Computed values

## elementary step SiClN(CH3)2* + * → SiN(CH3)2* + Cl* on CoSi2(111) with Si termination
optB88-vdW//rev-vdW-DF2 results
remark: not checked against measurements
reaction energy with each species adsorbed separately: 0.45 eV

## a-SiO2 slab with 4.1 surface OH per nm², tetrakis(dimethylamido)hafnium adsorbed on a full inhibitor layer of trimethoxy(phenyl)silane (bound by SiPh(OMe)3 + H* → SiC8H11O2* + CH4O; 2.1 per nm²), less one molecule per cell,, 1.45 nm² cell
transition-state theory on rev-vdW-DF2//r²SCAN+rVV10 results
remark: not checked against measurements; one patch of a glass that a learned potential made; the reference layer relaxed to a lower form; the slab has a lower form; with estimated vibrations
Arrhenius parameter E_a of molecular desorption at 250 °C: 0.81 eV
log10 k_des (k_des in s⁻¹) for desorption of the intact molecule at 150 °C: 9.4
log10 k_des (k_des in s⁻¹) for desorption of the intact molecule at 250 °C: 11.3
log10 k_des (k_des in s⁻¹) for desorption of the intact molecule at 350 °C: 12.5

## surface step SiHOC(CF3)(CHC(CF3)(O))* → SiOC(CF3)(CHC(CF3)(O))* + H* on the Ru(0001) surface
RPBE//rev-vdW-DF2 results
forward barrier E_a,fwd, referenced to the adsorbed reactant: 0.12 eV

## gas-phase ion-pair formation e⁻ + Ga(NEtMe)3 → Ga(NEtMe)2⁻ + NEtMe⁺ (rearranged) + e⁻
PBE0-D3(BJ)//ωB97X-D3(BJ) results
remark: not checked against measurements
thermodynamic threshold (T = 0 K): 6.66 eV

## dissociation of adsorbed CH3CCH into adsorbed CH2CCH and H on W(110)
r²SCAN+rVV10//rev-vdW-DF2 results
remark: not checked against measurements
reaction energy with each species adsorbed separately: 0.03 eV

## atomic Cl adsorbed on bare θ-TaN(0001), ending in Ta, coverage 1.12 per nm²
RPA@PBEsol//r²SCAN+rVV10 results
remark: not checked against measurements; the surface is metastable, as it has a lower form
energy of adsorption, negative when adsorption is favorable: -4.71 eV

## Si52N56H16 model of Si-rich a-SiN:H with 13% hydrogen content, reaction Si-N + H2O → Si-OH + H-N of one molecule with one Si-N bond, at the bond with the lowest transition state found
r²SCAN on r²SCAN+rVV10 geometries results
remark: barely checked against measurements; the glass is a bond-switching model; probably about 0.2 eV too low, to judge by coupled cluster on molecules
activation energy E_a from the lowest-energy pre-reaction state at the bond: 0.42 eV

## gas-phase dissociation Rh(NH2)(chd)⁺ → Rh(chd)⁺ + NH2, chd: 1,3-cyclohexadiene
ωB97M-V//ωB97X-D3(BJ) results
remark: not checked against measurements
ΔE_diss(0 K): 2.18 eV

## formation of cyclo[C(CH2CH3)CH2CH2CHCH]* and H* from cyclo[C(CH2CH3)CH2CH2CH2CH]* on the Ir(111) facet
harmonic transition-state theory on rev-vdW-DF2 results
remark: this method missed its lab check on barriers
log10(k_f/s⁻¹) at 200 °C: 9.8
log10(k_f/s⁻¹) at 300 °C: 10.4
log10(k_f/s⁻¹) at 400 °C: 10.8
lg(k_rev/s⁻¹) at 300 °C, site-normalised, unit coverages: 5.9
log10 of the probability of reaction per surface impingement from the gas at 300 °C: 0.0

## amorphous phase of In-Ga-Zn-O with 3:1:2 cation stoichiometry, O atom (bonded to 2 In and 2 Zn at 1.98 to 2.16 Å), defect-free, quenched sample 4
HSE06 on r²SCAN geometries results
remark: such values missed their lab check; a learned potential made the glass
¹⁷O quadrupole coupling C_Q (eQV_zz/h): -2.70 MHz

## unsupported (111) nanosheet comprising 8 cationic layers of orthorhombic Pca21-Hf0.5Zr0.5O2, polar axis c, Hf and Zr in alternate planes, in-plane lattice relaxed, with areas as cut, bare
r²SCAN on r²SCAN+rVV10 geometries results
remark: not checked against measurements; includes the effect of the field from its faces' net charge
slab energy in excess of the bulk crystal divided by the total area of both surfaces: 1.497 J m-2
energy difference E − E_m (m: bulk monoclinic P21/c phase): 319.7 meV per cation

## wurtzite ZnO, indium-nitrogen pair (InZn–NO), charge 0, atom: In with 1 N at 2.04 Å and 3 O at 2.09 Å, part of the defect
PBEsol ΔSCF on r²SCAN geometries results
remark: such values missed their lab check, which had only other elements
In 3d BE shift referenced to the indium-on-zinc defect with charge +1: -0.93 eV

## low-density amorphous InGaZnO4 (4.75 g/cm³), O atom (bonded to 2 In and 1 Zn; 3.94 Å from the defect) at an O vacancy holding one H (charge -1; as H on metal; the missing O was bonded to 2 In, 1 Ga and 1 Zn; nearest metals Zn at 2.1 Å, Ga at 2.2 Å, In at 2.6 Å, Ga at 3.2 Å and In at 3.2 Å)
r2SCAN results
remark: such values missed their lab check; a learned potential made the glass; it may ionize in a larger cell; metals trap two of the electrons, and in HSE06 such forms are almost never as stable as charge +1; includes a lasting rearrangement of the glass
¹⁷O quadrupole coupling C_Q (eQV_zz/h): 4.86 MHz
η_Q: 0.28

## gaseous LiI, name: lithium iodide
ωB97M-V//ωB97X-D3(BJ) results
remark: not checked against measurements
vertical ionization energy: 8.38 eV
adiabatic IP: 8.16 eV
EA_v: 0.51 eV
adiabatic electron affinity (AEA): 0.58 eV
negative-ion vertical detachment energy: 0.60 eV

## a-Al2O3 slab with 7.2 surface OH per nm², reaction O-H* + MoCl5 → O-MoCl4* + HCl at a full inhibitor layer of 1,2,4-triazole (bound by triazole + OH* → C2H2N3* + H2O; 2.7 per nm²), less one molecule per cell,, 1.11 nm² cell, gas at 10 Pa
transition-state theory on optB88-vdW//r²SCAN+rVV10 results
remark: not checked against measurements; one patch of a glass that a learned potential made; the slab has a lower form; with estimated vibrations
lg(r_net / s⁻¹) per site, competing pathways excluded, T = 250 °C: 4.1
lg(r_net / s⁻¹) per site, competing pathways excluded, T = 400 °C: 4.1
lg(r_net / s⁻¹) per site, competing pathways excluded, T = 550 °C: 4.0

## added Mo atom in a-TiSi, relaxed from the largest voids, mean over sites
r2SCAN results
remark: not checked against measurements; a learned potential made the glass
E_sol vs. bulk Mo: 0.04 eV

## otherwise H-terminated Ge(001)-(2×1), reaction SiH3Cl(g) → SiH3* + Cl* (dissociative adsorption) at the two atoms of one dimer (bare Ge and bare Ge), 2.56 nm² cell
transition-state theory on RPBE//r²SCAN+rVV10 results
remark: r2SCAN+rVV10 missed its lab check on barriers
log10 r (r in s⁻¹ per free site), from the gas phase at 1 Torr and 300 °C: -3.6
log10 r (r in s⁻¹ per free site), from the gas phase at 1 Torr and 400 °C: -2.8
log10 r (r in s⁻¹ per free site), from the gas phase at 1 Torr and 500 °C: -2.1

## Si(001)-(2×1) with its surface layer replaced by Ge, otherwise H-covered, reaction B2H6(g) → BH3* + BH3(g) (dissociative adsorption) at the two atoms of one dimer (bare Ge and bare Ge), 2.36 nm² cell
ωB97M-V//r²SCAN+rVV10 with a CCSD(T) cluster correction results
remark: not checked against measurements
adsorption energy prior to reaction, negative for binding: -0.37 eV
reaction energy from separated reactants to separated products: 0.34 eV

## gaseous SiH3(OMe), name: methoxysilane
binary-encounter-Bethe (BEB) theory on Hartree-Fock orbitals with an ωB97M-V threshold results
remark: not checked against measurements
peak total electron-impact ionisation cross-section: 8.19 Å²
electron kinetic energy at the ionisation cross-section peak (E_peak): 77 eV

## Si(100)-(2×1) with one OH and one H per dimer, all OH on the same side of the dimer row, reaction O-H* + O-SiH2Cl* → (O)2SiH2* + HCl (later ligand exchange; following O-H* + SiH2Cl2 → O-SiH2Cl* + HCl; the grafted Si is bonded to one O of the surface), 1.18 nm² cell
transition-state theory on r²SCAN+rVV10 results
remark: this method missed its lab check on barriers
log10(k/s⁻¹) at 100 °C: -3.0
log10(k/s⁻¹) at 200 °C: 0.0
log10(k/s⁻¹) at 300 °C: 1.9
log10(k/s⁻¹) at 400 °C: 3.3

## a-Ta2O5 slab with 4.7 surface OH per nm², reaction Hf(OtBu)4 → Hf(OtBu)3* + OtBu* (Hf(OtBu)4 = tetrakis(tert-butoxo)hafnium), 1.27 nm² cell
r²SCAN+rVV10 results
remark: crowded by its periodic images; one patch of a glass that a learned potential made; the slab has a lower form
Bader charge on the reacting Ta atom in the transition state: 3.03 e
Bader charge on the reacting Hf atom in the transition state: 2.66 e

## aqueous cleavage of the Ti-N bond of Ti(OH)3-NHTi(OH)3 (a cluster model of the oxidised surface of a nitride of Ti) by two HF, 3 further explicit waters, etchant at 1 mol/L, its parts already together, a path on which the metal first binds the new group
LC-ωPBE-D3(BJ)/SMD//B3LYP-D4 results
remark: this method missed its lab check; the change with temperature is unreliable; rough, as its top isn't a saddle; the metal has fewer neighbors than in many solids, so may react far more easily than its film; the metal may hold too few waters; ωB97M-V's barriers on metals are below measured ones; forms with a further bridge, which can be much lower, were left out
decadic logarithm of the Eyring–Polanyi rate per bond in s⁻¹ at 80 °C with the pre-formed etchant complex at 1 mol dm⁻³: 6.3

## H_i in a-In-Zn-O (In:Zn = 1:3), Fermi level at the conduction band minimum, against ½H2
HSE06 (relaxed in HSE06) results
remark: a learned potential made the glass; not checked against measurements; some of its traps are shallow in r2SCAN, and may ionise in a larger cell
standard deviation of the defect formation energy across sites (q = -1): 0.38 eV
SD over sites of the formation energy E_f in the -1 charge state (non-hydride configurations excluded at -1): 0.22 eV

## amorphous phase of In-Ga-Zn-O with 1:1:4 cation stoichiometry, O atom (bonded to 1 Ga and 2 Zn; 3.99 Å from the defect) at an O vacancy (charge 0; the missing O was bonded to 1 In and 3 Zn; nearest metals Zn at 1.5 Å, Zn at 1.7 Å, In at 1.9 Å, Zn at 2.5 Å and Zn at 3.6 Å)
r2SCAN results
remark: not checked against measurements; a learned potential made the glass; with the core hole its sign may differ
O 1s binding energy shift in the initial-state approximation, relative to the O mean in the pristine film: -0.50 eV
initial-state O 1s core-level shift (CLS) from the same atom's binding energy in the pristine structure: -0.02 eV

## gaseous SnH(NH2)3, name: triamidohydridotin
B2GP-PLYP-D3(BJ)//ωB97X-D3(BJ) results
remark: not checked against measurements; the ion is at best metastable
adiabatic electron affinity (AEA): -0.13 eV
negative-ion vertical detachment energy: 1.32 eV

## amorphous In-Ga-Zn oxide (In:Ga:Zn = 1:1:2), O atom (bonded to 2 Ga and 1 Zn at 1.85 to 1.94 Å), defect-free, quenched sample 3
r2SCAN results
remark: such values missed their lab check; a learned potential made the glass
¹⁷O quadrupole coupling C_Q (eQV_zz/h): 4.50 MHz
η_Q: 0.75

## amorphous HfO2 with 6.7 × 10¹⁴ OH cm⁻² originally, after conversion of 1.7 × 10¹⁴ cm⁻² of them to F, 1.20 nm² cell
r²SCAN+rVV10 results
remark: from a provisional projection; one patch of a glass that a learned potential made
average F–Hf ICOHP of added F bonded to 1 Hf: -6.47 eV
mean fluorine–hafnium bond order (ICOBI) for added fluorine bound to 1 Hf: 0.74

## hydroxylated (-111) surface of monoclinic ZrO2, with 4.5 bridging OH groups per nm², reaction Ru(chd)(CO)3 → RuC9H8O3* (in which its C bonds to the surface's O; Ru(chd)(CO)3 = tricarbonyl(1,3-cyclohexadiene)ruthenium), 1.33 nm² cell
r²SCAN+rVV10 results
interatomic distance across the newly formed C–O bond in the relaxed product: 1.36 Å

## L12 ScIr3 (Pm-3m), (001) top surface, current along [100], single crystal with fully diffuse surfaces
r²SCAN + a Boltzmann size-effect model results
remark: not checked against measurements; its bulk resistivity comes from a calculation that missed its lab check
ρ_film (5 nm, 295 K): 29.1 μΩ-cm
ρ_film (10 nm, 295 K): 25.1 μΩ-cm
ρ_film (20 nm, 295 K): 23.1 μΩ-cm

## ZnSe (F-43m), coherent twin boundary on (111), a rotation twin, with 10×10²⁰ free electrons per cm³
HSE06 on r²SCAN geometries results
remark: not checked against measurements; the cell has little or no gap
planar fault energy: 10.6 mJ/m²

## aqueous [Ag(SO4)(H2O)3]⁻, distorted tetrahedral, singlet, ligand bound by 1 sulfuryl O; ligand, in any protonation state: sulfate
B3LYP-D4/C-PCM with no outer waters results
remark: a structure keeps a stray imaginary mode
bond length from Ag to the ligand's sulfuryl O: 2.337 Å
shortest silver–water bond length: 2.319 Å
greatest silver–oxygen bond length to an aqua ligand: 2.522 Å

## Al(N(CH3)3) adsorbed on Rh(111)
rev-vdW-DF2 results
net adsorbate charge (Bader partitioning of the electron density): 1.79 e
work function change upon adsorption at one adsorbate per 1.01 nm²: -2.34 eV
highest harmonic vibrational frequency of the adsorbate: 3037 cm⁻¹